PBEsol gives Ir3Co (Pm-3m) (on the lattice of Ir3Rh) a magnetic moment of 0.0 μ_B/atom.

HSE06 gives orthorhombic AlSbO₄ (Cmmm) a unit cell dimension a of 6.276 angstrom, a b-axis lattice constant of 6.455 angstrom, a c-axis lattice parameter of 3.006 angstrom, a calculated density of 5.802 g/cm^3, a mean nearest-neighbour (NN) spacing of 1.927 angstrom and a mean separation ⟨d⟩ between antimony and its 6 closest neighbors of 1.971 angstrom.

HSE06 predicts that hexagonal SnAgLu (P6₃mc) (with the lattice vectors of ScAgSn) has an electronic density of states near the Fermi level (within about 0.2 eV) of 0.112 states/eV per atom.

PBEsol predicts that Ag3BiTe4 (I-42m) has an elastic constant C33 of 52.67 GPa, an elastic constant C44 of 12.55 GPa, a ν (Hill average) of 0.411, a polycrystalline longitudinal elastic wave velocity vl of 2.969 km s⁻¹, an aggregate shear-wave velocity VS of 1.157 km s⁻¹ and a θD^el of 122.1 K.